Calculated properties

- Ta2ZnN (space group P-3m1), (0001) surface: r2SCAN meta-GGA adsorption energy of whole H2O in r2SCAN -0.42 eV
- AlZn3CuPt9Ni2 (011) surface (space group Pmmm, no. 47): r2SCAN meta-GGA adsorption energy of whole H2O in r2SCAN -0.62 eV